Simulation summary

Q: What does r2SCAN give for Ag1 Y1 Zn1 [P-6m2] (same cell size and shape as YAgAl)?
A: The DOS within ~0.4 eV of EF is 0.677 states/eV per atom, the ħω_p (directional average) is 5.074 eV, the ab-plane unscreened plasma frequency is 5.175 eV, the ħω_p,c is 4.866 eV, the product of resistivity and electron mean free path, averaged over directions is 11.37 10⁻¹⁶ Ω m² and the in-plane ρ0 × λ (⊥ c) is 11.55 10⁻¹⁶ Ω m².